DFT results

With GGA-PBEsol, we obtain for an In atom occupying a Ti lattice site (In_Ti) in LiNbO3-type zinc metatitanate (1 in 14) a ΔE_sub of 6.49 eV.
Calculations on a H atom occupying an O lattice site (H_O) in rock-salt calcium oxide (1 in 27) with rev-vdW-DF2 (remark: doubtful: it includes the strain energy of another functional's geometry) yield a ΔE_sub of 6.45 eV.
Calculations on a Cr atom occupying an In lattice site (Cr_In) in hexagonal InGaO₃ (#194) (1 in 6) with r²SCAN yield a ΔE_sub of -1.14 eV.
Calculations on a La atom occupying an Y lattice site (La_Y) in Mg₃Y₃Ir₂Zn (#157) (1 in 9) with PET-OMat-S (machine-learned potential) yield a ΔE_sub of 0.12 eV.
Calculations on a Zr atom occupying a Ca lattice site (Zr_Ca) in CaIrInGa₂Al (#51) (1 in 4) with SOGGA (remark: doubtful: it includes the strain energy of another functional's geometry) yield a ΔE_sub of 0.61 eV.
With r²SCAN, we obtain for Y substituting for Sr in SrCa7 (Fm-3m) (1 in 4) a ΔE_sub of 0.36 eV.
Calculations on a Co atom occupying a Fe lattice site (Co_Fe) in WFe₂Ni (#123) (1 in 16) with SevenNet-l3i5 (machine-learned potential) yield a ΔE_sub of -0.08 eV.
Calculations on a S atom occupying a Se lattice site (S_Se) (site 3 of 5) in ordered Hf₀.₄Zr₀.₆Se₂ (#2) (1 in 20) with r²SCAN (remark: doubtful: it includes the strain energy of another functional's geometry) yield a ΔE_sub of -0.38 eV.
Calculations on a Se atom occupying an O lattice site (Se_O) in cubic antiperovskite Ba₃SnO (1 in 8) with HSE yield a ΔE_sub of 2.52 eV.
With GGA-PBEsol, we obtain for a Mo atom occupying a Zr lattice site (Mo_Zr) (site 1 of 2) in ScHfZr₆ (#187) (1 in 18) (remark: doubtful) a ΔE_sub of 1.05 eV.
With vdW-DF2, we obtain for a Pd atom occupying a Pt lattice site (Pd_Pt) in Ba₆PtAs₂ (#2) (1 in 4) (remark: doubtful: it includes the strain energy of another functional's geometry) a ΔE_sub of 0.85 eV.
With revTPSS, we obtain for an Ir atom occupying an In lattice site (Ir_In) in zinc-blende indium phosphide (#216) (1 in 16) (remark: doubtful: it includes the strain energy of another functional's geometry) a ΔE_sub of 1.95 eV.
Calculations on Ta substituting for Mo in V7Mo (R-3m) (1 in 4) with MS-PBEl (remark: doubtful: it includes the strain energy of another functional's geometry) yield a ΔE_sub of 0.45 eV.
With GGA-PBEsol, we obtain for Sr substituting for La in LaCoIn5 (P4/mmm) (1 in 4) (remark: doubtful) a ΔE_sub of 0.78 eV.
With GGA-PBEsol, we obtain for a Zn atom occupying a Pt lattice site (Zn_Pt) in PtAg₃ (#221) (1 in 8) a ΔE_sub of -0.49 eV.
With MS-PBEl, we obtain for W substituting for Ti (site 3 of 3) in Ti3PtSi4 (Pm) (1 in 12) (remark: doubtful: it includes the strain energy of another functional's geometry) a ΔE_sub of 1.68 eV.
With GGA-PBEsol, we obtain for a Hg atom occupying a Zn lattice site (Hg_Zn) in ZnGa₂SSe₃ (#1) (1 in 5) a ΔE_sub of 1.00 eV.
Calculations on an Au atom occupying a Cu lattice site (Au_Cu) (site 5 of 5) in NiCu₈Al₃ (#5) (1 in 32) with r²SCAN+SOC (remark: doubtful: it includes the strain energy of another functional's geometry) yield a ΔE_sub of -0.07 eV.
With DFT-LDA, we obtain for a Fe atom occupying a Ni lattice site (Fe_Ni) in MgNi₂P₂ (#139) (1 in 10) (remark: doubtful: it includes the strain energy of another functional's geometry) a ΔE_sub of -0.10 eV.
Calculations on a P atom occupying an As lattice site (P_As) (site 2 of 3) in Ca₂TiNi₃As₄ (#21) (1 in 12) with GGA-PBEsol yield a ΔE_sub of -0.46 eV.
With MACE-MPA-0 (machine-learned potential), we obtain for a Bi atom occupying a Te lattice site (Bi_Te) (site 2 of 7) in ordered WS₀.₂₅Te₁.₇₅ (#8) (1 in 14) (remark: doubtful: it includes the strain energy of another functional's geometry) a ΔE_sub of 1.32 eV.
Calculations on a Sb atom occupying a Sn lattice site (Sb_Sn) in CaBi₂SnO₆ (#146) (1 in 4) with GGA-PBEsol yield a ΔE_sub of 2.18 eV.
With r²SCAN-L, we obtain for Fe substituting for Co (next to 2 Co, 4 Cr and 6 Hf) in HfCrCo (Amm2) (1 in 12) (remark: doubtful: it includes the strain energy of another functional's geometry) a ΔE_sub of 0.20 eV.
With r²SCAN, we obtain for Pt substituting for Pd (next to 10 Pd and 2 V) in VPd8 (I4/mmm) (1 in 24) a ΔE_sub of -0.25 eV.
Calculations on a Mn atom occupying a Ca lattice site (Mn_Ca) in calcium orthostannate (Ca₂SnO₄) (#55) (1 in 8) with HSE yield a ΔE_sub of 2.66 eV.
Calculations on a Pd atom occupying a Pb lattice site (Pd_Pb) in rock-salt lead selenide (#225) (1 in 16) with r²SCAN (remark: doubtful) yield a ΔE_sub of 2.18 eV.
With MACE-MPA-0 (machine-learned potential), we obtain for a Lu atom occupying a La lattice site (Lu_La) (next to 10 Mg and 3 Pd) in Mg₄La₂PtPd (#38) (1 in 6) a ΔE_sub of 0.20 eV.
Calculations on Pt substituting for Co in SrCo2Al9 (P6/mmm) (1 in 4) with AM05 (remark: doubtful: it includes the strain energy of another functional's geometry) yield a ΔE_sub of -0.29 eV.
Calculations on a Lu atom occupying an Y lattice site (Lu_Y) in MgYAg₆ (#12) (1 in 4) with GAM (remark: doubtful: it includes the strain energy of another functional's geometry) yield a ΔE_sub of 0.10 eV.
Calculations on Br substituting for S (site 2 of 2) in Y4CSeS2 (P2/m) (1 in 8) with GGA-PBEsol yield a ΔE_sub of 0.91 eV.
With LAK, we obtain for a W atom occupying an Al lattice site (W_Al) in Cr3Si-type Mo₃Al (1 in 8) (remark: doubtful: it includes the strain energy of another functional's geometry) a ΔE_sub of 1.91 eV.
Calculations on Cd substituting for Au (site 5 of 6) in LaAu10Ag2 (P-1) (1 in 20) with mBEEF (remark: doubtful: it includes the strain energy of another functional's geometry) yield a ΔE_sub of -0.34 eV.